crystal, symmetry, functional, imaginary part of the interband dielectric function at 0.5 eV, imaginary part of the interband dielectric function at 0.75 eV, imaginary part of the interband dielectric function at 1 eV, imaginary part of the interband dielectric function at 1.25 eV, imaginary part of the interband dielectric function at 1.5 eV, imaginary part of the interband dielectric function at 2 eV
InTiS₂, R3̄m, r²SCAN, 22, 24, 29, 17, 12, 10
DyMgIn, P6̄2m, r²SCAN, 22, 32, 42, 38, 40, 24